DFT results

Crystal, Space group, Case, Theory, Result
MgTa4N3, R-3m, partner: GaN(10-10), DFT-PBEsol, work of adhesion to the (10−10) surface of GaN using the PBEsol functional 1.99 J m-2; ratio of work of adhesion to work of cohesion for the interface with GaN(10−10) (DFT-PBEsol) 0.51
Pt3InSn, "R-3m, #166", partner: GaN(10-10), DFT-PBEsol, work of adhesion to the (10−10) surface of GaN using the PBEsol functional 1.05 J m-2